First-principles data

Calculations on Hg4S3Se (Pmn21) with PBEsol yield a volume of 26.2 Å³ per atom.

With PET-OMAD-S (machine-learned potential), we obtain for LuCuGe (P6_3mc) an elastic constant C44 of 74.07 GPa, a Poisson's ratio (Hill average) of 0.237, a longitudinal speed of sound in a polycrystal of 4.264 km/s, a transverse speed of sound in a polycrystal of 2.505 km/s and an elastic Debye temperature of 319.5 K.

With PET-OMAD-S+D3(BJ) (machine-learned potential), we obtain for CSe2 (Cmce) (remark: doubtful: it relaxed to a cell whose proportions differ from the given one's by over 8%; without LO-TO splitting) a highest zone-center phonon frequency of 1287 cm⁻¹.

With HSE06, we obtain for CoRh2Pt (I-4m2) (on the lattice of RuRh2Pt) (remark: doubtful: the run may have ended in a false, metastable or unconverged electronic or spin state) a lowest optical phonon at the zone centre (negative if imaginary) of -282.8 cm⁻¹.

Calculations on ZrHfCN (I-4m2) with r2SCAN yield a resistivity from phonons at 300 K (in the basal plane) of 11.20 μΩ cm, a resistivity from phonons at 300 K (along c) of 17.94 μΩ cm, an electron-phonon coupling constant λ of 0.423 and an electrons' mean free path at 300 K of 9.905 nm.

With PET-OMAD-S (machine-learned potential), we obtain for GaAl2As3 (C2221) (remark: without LO-TO splitting) a highest zone-center phonon frequency of 369 cm⁻¹.

Calculations on TaTi2 (Cmmm) with PET-OMat-S (machine-learned potential) yield a volume of 17.4 Å³ per atom.

With AM05, we obtain for La2AgIn3 (P3m1) (at 6 GPa) a density of states within about 0.2 eV of the Fermi level of 0.551 states/eV per atom.

Calculations on MgCd2S3 (P-3m1) (-0.5% biaxial strain in the (0001) plane) with LDA yield a volume of 18.4 Å³ per atom.

With HLE16, we obtain for K4SeTe (R-3m) a mean electron effective mass of 0.44 electron masses.

Calculations on HfV2N (P4/nmm) (on the lattice of HfTa2N) with WC (remark: doubtful) yield a net magnetic moment of 0.24 μB per atom.

Calculations on CuGa5O8 (F-43m) with r2SCAN yield a formation energy of -1.84 eV per atom.

Calculations on alpha-Ta2C (P-3m1) with PBEsol yield a density of states within about 0.2 eV of the Fermi level of 0.241 states/eV per atom, a Drude plasma energy (mean over directions) of 3.589 eV, a Drude plasma energy (in the basal plane) of 3.457 eV, a Drude plasma energy (along c) of 3.839 eV, a resistivity times mean free path, ρλ (mean over directions) of 22.69 10⁻¹⁶ Ω m² and a resistivity times mean free path, ρλ (in the basal plane) of 24.40 10⁻¹⁶ Ω m².

With r2SCAN, we obtain for In3Al4P6As (R3m) a mean electron effective mass of 0.37 electron masses.

Calculations on Hg4Se3Te (R3m) (-2.4% biaxial strain in the (11-20) plane) with PBEsol yield a lowest optical phonon at the zone centre (negative if imaginary) of 14.44 cm⁻¹.

With r²SCAN+D3(BJ), we obtain for Bi2OS2 (P4/nmm) (+3% biaxial strain in the (001) plane) (remark: without LO-TO splitting) a highest zone-center phonon frequency of 463 cm⁻¹.

Calculations on TaRh2In (Fm-3m) with PBEsol yield a volume of 15.9 Å³ per atom.

Calculations on CaSc2SnO6 (R3) with r2SCAN yield a mean electron effective mass of 0.59 electron masses.

With evGW0@PBEsol, we obtain for CaPbF6 (Fm-3m) (at 8 GPa) a computed band gap of 8.50 eV.

Calculations on BaMgAgGe2 (I-4m2) with PET-OMAD-S (machine-learned potential) yield a shear modulus (Hill average) of 35.83 GPa, a Young's modulus (Hill average) of 88.04 GPa, an elastic constant C11 of 99.45 GPa, an elastic constant C12 of 23.67 GPa, an elastic constant C13 of 37.32 GPa and an elastic constant C33 of 91.09 GPa.

Calculations on SrCdZn (P4/nmm) with HSE06 yield a formation energy of -0.22 eV per atom.

Calculations on YSi2NbO8 (I-4m2) with r2SCAN yield a lattice constant a of 6.679 Å, a lattice constant c of 5.951 Å, a density of 4.579 g/cm³ and a mean distance to the nearest neighbour of 1.717 Å.

With MACE-MPA-0 (machine-learned potential), we obtain for W5MoN6 (P-6m2) (remark: without LO-TO splitting) a highest zone-center phonon frequency of 582 cm⁻¹.

Calculations on MoRu3 (Pmmn) with PBEsol yield a density of states within about 0.2 eV of the Fermi level of 0.962 states/eV per atom and an energy relative to the P63/mmc structure of 18.12 meV/atom.

Calculations on SrTaIr (P4/nmm) with HSE12s yield a computed band gap of 0.00 eV.

With r²SCAN0, we obtain for Pb4STe3 (C2/m) (+1.5% uniaxial strain along [010], other dimensions held) a computed band gap of 1.89 eV.

With HSE06, we obtain for YZr3 (P-6m2) an elastic Debye temperature of 316.2 K.

Calculations on fluorite-type YH2 with HISS+SOC yield a computed band gap of 0.00 eV.

With PBEsol, we obtain for MgAu2O4 (I41/a) a hole mass (harmonic mean over directions) of 0.881 m_e.

With PET-OMat-S+D3(BJ) (machine-learned potential), we obtain for Cd6TeS5 (Cm) a bulk modulus of 25 GPa.

With HSE06, we obtain for AlPt3 (Pm-3m) (remark: without LO-TO splitting) a highest zone-center phonon frequency of 217 cm⁻¹.

With rMS-RPBEl, we obtain for Ti2W (I4/mmm) a density of states within about 0.2 eV of the Fermi level of 1.669 states/eV per atom and a mean Fermi velocity of 2.741 10⁵ m/s.